Relaxed structures from a DFT study of Ga on Si's site next to Ga on Si's site in SiGe (F-43m); an ordered alloy

They can include metastable forms, forms that only their symmetry keeps from distorting, and reference structures, such as a clean host or a free molecule. Many lattices were held, and may come from another functional. Learned potentials proposed many of the starting structures, and made any amorphous part.

A supercell with the defect (2 Ga, 108 Ge and 106 Si atoms, charge -1, net moment 1 μB), relaxed in HSE06:
216
Lattice="-0.0001 0 -16.6403 16.6402 0 0.0001 0 -16.6402 0" pbc="T T T"
Ge 2.779 -13.85 -16.625
Ge 5.551 -11.086 -16.636
Ge 8.328 -8.323 -16.637
Ge 5.557 -5.574 -16.63
Ge 2.802 -2.79 -16.636
Ge 8.329 -2.77 -16.629
Si 6.927 -15.26 -15.26
Si 12.483 -15.256 -15.256
Si 1.381 -15.245 -15.25
Si 9.708 -12.483 -15.253
Si 15.255 -12.483 -15.255
Si 1.387 -9.706 -15.254
Si 12.481 -9.707 -15.254
Si 9.71 -6.931 -15.253
Si 15.259 -6.928 -15.26
Si 1.412 -4.167 -15.254
Si 6.935 -4.164 -15.252
Si 12.488 -4.156 -15.26
Si 4.169 -1.406 -15.251
Si 15.265 -1.375 -15.264
Si 4.163 -12.468 -15.245
Si 6.938 -9.704 -15.249
Si 4.164 -6.945 -15.242
Si 9.714 -1.388 -15.247
Ge 0.005 -13.857 -13.859
Ge 5.547 -13.868 -13.867
Ge 11.095 -13.868 -13.868
Ge 2.774 -11.086 -13.86
Ge 8.322 -11.095 -13.866
Ge 13.867 -11.093 -13.868
Ge 0 -8.317 -13.868
Ge 5.55 -8.323 -13.859
Ge 11.094 -8.318 -13.867
Ge 2.773 -5.557 -13.859
Ge 8.321 -5.545 -13.866
Ge 13.871 -5.543 -13.871
Ge 0.01 -2.772 -13.882
Ge 5.558 -2.77 -13.859
Ge 11.099 -2.773 -13.865
Ge 2.776 -0.004 -13.877
Ge 8.319 0 -13.867
Ge 13.869 -0.002 -13.868
Si 4.158 -15.258 -12.483
Si 9.706 -15.256 -12.481
Si 15.257 -15.256 -12.483
Si 1.388 -12.476 -12.474
Si 6.934 -12.483 -12.479
Si 12.482 -12.483 -12.481
Si 4.162 -9.707 -12.477
Si 9.707 -9.707 -12.48
Si 15.254 -9.708 -12.482
Si 1.387 -6.94 -12.475
Si 6.934 -6.931 -12.477
Si 12.482 -6.933 -12.482
Si 4.162 -4.16 -12.481
Si 9.708 -4.16 -12.479
Si 15.259 -4.156 -12.488
Si 1.389 -1.387 -12.485
Si 6.94 -1.388 -12.473
Si 12.48 -1.388 -12.48
Ge 2.774 -13.869 -11.093
Ge 8.32 -13.868 -11.092
Ge 13.868 -13.869 -11.094
Ge -0.001 -11.092 -11.092
Ge 5.548 -11.091 -11.095
Ge 11.093 -11.094 -11.093
Ge 2.773 -8.325 -11.093
Ge 8.32 -8.318 -11.093
Ge 13.867 -8.319 -11.095
Ge 0 -5.545 -11.097
Ge 5.546 -5.544 -11.09
Ge 11.093 -5.546 -11.094
Ge 2.773 -2.773 -11.093
Ge 8.321 -2.773 -11.088
Ge 13.865 -2.773 -11.099
Ge 0.002 -0.001 -11.094
Ge 5.546 -0.001 -11.092
Ge 11.093 0.002 -11.093
Si 1.39 -15.258 -9.702
Si 6.931 -15.256 -9.704
Si 12.481 -15.256 -9.706
Si 4.159 -12.475 -9.712
Si 9.706 -12.483 -9.706
Si 15.254 -12.485 -9.707
Si 1.385 -9.709 -9.711
Si 6.933 -9.707 -9.705
Si 12.48 -9.708 -9.707
Si 4.159 -6.94 -9.713
Si 9.704 -6.932 -9.705
Si 15.252 -6.933 -9.71
Si 1.384 -4.161 -9.707
Si 6.927 -4.155 -9.698
Si 12.479 -4.161 -9.708
Si 4.157 -1.387 -9.702
Si 9.707 -1.388 -9.707
Si 15.247 -1.389 -9.714
Ge 0 -13.869 -8.319
Ge 5.543 -13.857 -8.328
Ge 11.092 -13.869 -8.319
Ge 2.773 -11.088 -8.325
Ge 8.32 -11.093 -8.32
Ge 13.866 -11.097 -8.322
Ge 5.546 -8.317 -8.319
Ge 11.092 -8.319 -8.32
Ge 16.637 -8.327 -8.329
Ge 2.773 -5.558 -8.329
Ge 8.316 -5.542 -8.316
Ge 13.865 -5.547 -8.322
Ge 5.536 -2.772 -8.304
Ge 11.088 -2.773 -8.322
Ge 16.628 -2.771 -8.329
Ge 2.772 -0.004 -8.308
Ge 8.319 -0.002 -8.319
Ge 13.868 0 -8.319
Si 9.704 -15.256 -6.93
Si 15.261 -15.261 -6.926
Si 4.167 -15.246 -6.936
Si 1.386 -12.471 -6.941
Si 6.933 -12.483 -6.932
Si 12.48 -12.485 -6.933
Si 4.159 -9.706 -6.934
Si 9.705 -9.708 -6.933
Si 15.249 -9.708 -6.938
Si 1.382 -6.947 -6.947
Si 6.927 -6.929 -6.928
Si 12.477 -6.933 -6.935
Si 4.133 -4.168 -6.933
Si 9.699 -4.156 -6.928
Si 15.251 -4.165 -6.936
Si 1.377 -1.408 -6.936
Si 6.922 -1.374 -6.922
Si 12.473 -1.389 -6.94
Ge 2.769 -13.852 -5.56
Ge 16.637 -11.089 -5.55
Ge 13.858 -8.326 -5.551
Ge 16.626 -5.578 -5.56
Ge 13.858 -2.771 -5.558
Ge 5.545 -16.61 -5.543
Ge 8.329 -13.857 -5.542
Ge 13.868 -13.869 -5.546
Ge 5.547 -11.091 -5.547
Ge 11.095 -11.093 -5.548
Ge 2.772 -8.318 -5.548
Ge 8.319 -8.317 -5.547
Ge 5.54 -5.535 -5.541
Ge 11.09 -5.545 -5.547
Ge 2.742 -2.792 -5.55
Ge 8.305 -2.772 -5.537
Ge 0.01 -0.005 -5.536
Ge 11.093 -0.001 -5.545
Si 12.485 -15.259 -4.157
Si 1.39 -15.23 -4.158
Si 6.937 -15.245 -4.166
Si 4.161 -12.48 -4.16
Si 9.713 -12.475 -4.158
Si 15.246 -12.471 -4.161
Si 1.386 -9.706 -4.161
Si 6.934 -9.706 -4.159
Si 12.476 -9.709 -4.162
Si 4.155 -6.929 -4.156
Si 9.712 -6.94 -4.159
Si 15.24 -6.947 -4.165
Si 1.355 -4.192 -4.191
Si 12.48 -4.161 -4.162
Si 9.702 -1.387 -4.157
Si 15.251 -1.408 -4.169
Si 6.933 -4.167 -4.134
Ga 4.142 -1.41 -4.143
Ge 2.775 -16.559 -2.772
Ge 11.094 -13.869 -2.773
Ge 16.627 -13.852 -2.777
Ge 5.562 -13.849 -2.768
Ge 2.774 -11.09 -2.773
Ge 8.326 -11.086 -2.773
Ge 13.861 -11.088 -2.773
Ge 0 -8.318 -2.774
Ge 5.547 -8.317 -2.773
Ge 11.093 -8.325 -2.773
Ge 8.328 -5.557 -2.774
Ge 13.858 -5.558 -2.774
Ge 2.772 -5.529 -2.774
Ge 11.093 -2.773 -2.773
Ge 16.636 -2.793 -2.804
Ge 8.31 -0.003 -2.77
Ge 13.879 -0.004 -2.776
Ge 5.55 -2.79 -2.744
Si 9.704 -15.258 -1.389
Si 4.16 -15.227 -1.388
Si 15.252 -15.246 -1.379
Si 1.387 -12.481 -1.386
Si 6.943 -12.468 -1.384
Si 12.475 -12.476 -1.387
Si 4.161 -9.705 -1.386
Si 9.71 -9.707 -1.385
Si 15.253 -9.706 -1.387
Si 1.39 -6.929 -1.391
Si 6.945 -6.944 -1.383
Si 12.474 -6.94 -1.388
Si 4.188 -4.188 -1.358
Si 9.706 -4.161 -1.385
Si 15.253 -4.168 -1.413
Ga 1.404 -1.41 -1.405
Si 6.936 -1.406 -1.377
Si 12.485 -1.387 -1.389
Ge 0.004 -16.611 -0.002
Ge 8.32 -13.867 0
Ge 13.86 -13.858 -0.004
Ge 0 -11.091 0
Ge 11.092 -11.091 0.001
Ge 2.774 -8.317 0
Ge 13.868 -8.317 0
Ge 0.006 -5.534 -0.007
Ge 11.096 -5.544 -0.001
Ge 13.883 -2.772 -0.01
Ge 5.537 -0.003 -0.008
Ge 11.095 -0.001 -0.002
